Computed values

At the r²SCAN level, monoclinic Tl2Mn2VSe4 [No. 12] shows a ΔE to next VB (same spin) of 0.07 eV.
At the r2SCAN+U+rVV10 level, trigonal ZnMnCl6 [No. 162] shows a ΔE to next VB (same spin) of 0.01 eV.